Ba₄BiPBr₂ in P2/m by r2SCAN shifted to the HSE06 gap with spin–orbit coupling -> refractive index along the b axis at 589 nm 2.58, RI at 589 nm (9° from the c axis) 2.77, refractive index (589 nm, nearly ⊥ bc plane) 2.78